Simulation summary

We ran PBEsol on NiRh2 [Immm] and found that its density is 11.59 g/cm³, its mean distance to the nearest neighbour is 2.578 Å, its lattice constant a is 2.661 Å, its lattice constant b is 3.647 Å, its lattice constant c is 7.812 Å and its mean distance from the Rh site to its 12 nearest neighbours is 2.616 Å.
We ran r²SCAN on WNbAs2P2 [Cm] (uniaxial strain ε = +3% along [001]) and found that its density of states within about 0.2 eV of the Fermi level is 0.438 states/eV per atom, its energy relative to the unstrained cell is 8.921 meV/atom and its uniaxial stress, positive in tension is 5.926 GPa.
When VTa$_{2}$NbO$_{8}$ [Cmm2] (biaxial ε$_{∥}$ = +1%, (001) plane) is calculated with PBEsol, the net magnetic moment is 0.26 μB per atom.
When LiLaMnO$_{4}$ [P4/nmm] is calculated with PBE+U, the largest spin moment on one atom is 3.070 μB.